a-HfO2 with OH coverage of 6.7 nm⁻², C atom (in a molecule with no bond to the surface; bonded to 3 H and C; one of 2 alike) of intact adsorbed 3-hexyne, coverage 0.84 per nm² by HSE06 ΔSCF on r²SCAN+rVV10 geometries (remark: its lab check passed, but had no case like this; one small patch, and a learned potential made the glass) → core-level C 1s binding energy (from the vacuum level of the adsorbate-free surface, calibrated to one measured line) 289.50 eV
CH3CHCHC(CH3)O(ads) → CH3CCHC(CH3)O(ads) + H(ads) on CoSi2(110) with mixed Co/Si termination by optB88-vdW//rev-vdW-DF2 (remark: not checked against measurements) → reaction energy (each species adsorbed separately) 0.22 eV
F-terminated m-HfO2(-111) (18.3 F nm⁻²), reaction Hf* + 4 F* + THF(g) → Hf vacancy + HfF4(THF)(g) at a top Hf atom (originally bonded to 6 F; already out on the surface, 6.3 Å from its lattice site), in a rebuilt form of the surface, 1.31 nm² cell by RPBE//r²SCAN+rVV10 (remark: not checked against measurements; the surface has many rebuilt forms, and lower ones may exist; the surface is metastable, as it has a lower form) → overall reaction energy per atom removed 0.39 eV
HfSiO4 [I41/amd], Be on Si's site by r2SCAN meta-GGA (remark: this charge state isn't settled) → Bader charge of the Be atom (defect charge +1) 1.76 e
diamond cubic Si [Fd-3m], Ge on Si's site next to N on Si's site, net spin 1 μB at charge 0 and 0 μB at charge -1 by HISS → mass-weighted displacement ΔQ between the charge states (0/-1) 2.88 amu^½ Å, largest displacement of an atom between the charge states (0/-1) 0.29 Å
a-InZnO (In:Zn = 1:3), O atom (bonded to 1 In and 3 Zn; 3.47 Å from the defect) at an O vacancy (charge 0; the missing O was bonded to 4 Zn; nearest metals Zn at 1.6 Å, Zn at 1.8 Å, Zn at 1.9 Å, Zn at 2.1 Å and Zn at 3.5 Å) by LAK on r²SCAN geometries (remark: such values missed their lab check; a learned potential made the glass) → quadrupole coupling C_Q of ¹⁷O -1.72 MHz
Rh [No. 225], randomly distributed Nb_Rh substitutional defects, 5.8 per 100 lattice sites, atoms at rest, averaged over directions by PBEsol + Kubo-Greenwood → residual resistivity 14.7 μΩ cm, residual resistivity per defect concentration 2.5 μΩ cm per % of sites
aqueous [Zn(C6H5N3)2(H2O)4]²⁺, octahedral, singlet, ligand bound by 2 ring N, protonated at ring N ×2; ligand, in any protonation state: benzotriazole by ωB97M-V/SMD//B3LYP-D4 with no outer waters → intrinsic atomic orbital charge on Zn 1.55 e, mean intrinsic atomic orbital charge per benzotriazole ligand 0.10 e, mean intrinsic atomic orbital charge per water ligand 0.06 e, intrinsic atomic orbital charge on the most positive H 0.433 e
a-InZnO (In:Zn = 1:2), O atom (bonded to 3 In and 1 Zn; 2.71 Å from the defect) at an O vacancy holding two H (charge +2; as one H on metal and a hydroxyl; the missing O was bonded to 1 In and 3 Zn; nearest metals Zn at 1.7 Å, In at 1.9 Å, Zn at 2.2 Å, Zn at 2.7 Å and In at 3.3 Å) by LAK on r²SCAN geometries (remark: such values missed their lab check; a learned potential made the glass; the sign means little, as η is near 1) → quadrupole coupling C_Q of ¹⁷O -2.51 MHz
TiBr4 adsorbed on the CH3CH(CH2)CH3-precovered Al-terminated Al3Ti(110) surface (3.6 CH3CH(CH2)CH3/nm²), 1.4 nm² cell by RPBE//rev-vdW-DF2 (remark: the same calculation in rev-vdW-DF2 missed its lab check on clean surfaces; the program warned about an electronic state; an adsorbed state may be short-lived) → adsorption energy (negative if bound) 0.36 eV
amorphous InGaZnO4 with 6.9 OH per nm², surface O atom (bonded to Ga and In, and to Ta of the adsorbate; 0.4 Å below the adsorbate-free surface's top heavy atom) beside the adsorbed product of the step O-Ta(NMe2)4* + H2O → O-Ta(NMe2)3(OH)* + HNMe2 (earlier: Ta(NMe2)5 binds at O-H and loses NMe2 as HNMe2), coverage 0.86 per nm² by r²SCAN ΔSCF on r²SCAN+rVV10 geometries (remark: its lab check passed, but had no case like this; one small patch, and a learned potential made the glass; the surface is metastable, as it has a lower form; the product may have lower forms) → core-level O 1s binding energy (from the vacuum level of the adsorbate-free surface, calibrated to one measured line) 534.83 eV, core-level O 1s binding-energy shift (relative to the substrate's own line) 0.28 eV, initial-state part of the O 1s shift (relative to the substrate's own line) 0.16 eV, final-state (screening) part of the O 1s shift (relative to the substrate's own line) 0.12 eV
RuAl (CsCl-type) Σ7(321)[-111] STGB with Mn substituted for Al, 3.0 solute atoms per nm² by LDA + Landauer transport (remark: the same calculation in r2SCAN missed its lab check on pure metals' clean boundaries; the solute hardly binds there; the solute's site lies off the boundary plane; what a magnetic solute adds depends strongly on the functional; may not be converged) → specific resistance added to the clean boundary's 0.41 fΩ m², specific resistance 1.47 fΩ m², mean electron reflection probability 66.8 %, Landauer conductance per area 0.4546 ×10¹⁵ S/m²